Simulation summary

Formula  System  Theory  Remark  Standard Gibbs energy difference (products − reactants) at 25 °C [kJ/mol]
aqueous conversion of [LaF3(H2O)5] (distorted dodecahedral, singlet) to [LaF3(H2O)3] (octahedral, singlet)  mass-balanced with liquid-phase water  PBE0-D3(BJ)/SMD//B3LYP-D4 with no outer waters  not checked against measurements  -19.4